First-principles data

Compound & System & Method & Remark & Transition level above valence band of amorphous Si3N4 (+1/0) [eV] & Transition level below conduction band of amorphous Si3N4 (+1/0) [eV] & Transition level above valence band of amorphous SiO2 (+1/0) [eV] & Transition level below conduction band of amorphous SiO2 (+1/0) [eV] \\
\hline
an O vacancy near the interface of SiO2 on Si3N4 & 5.1 Å into the amorphous SiO2 from interface 1, at a site bonded to 2 Si & hybrid DFT (HSE06) & one site in one model; a metastable level; includes a wider rearrangement of the stack; this method missed its lab check & 0.99 & 3.46 & 3.38 & 4.09 \\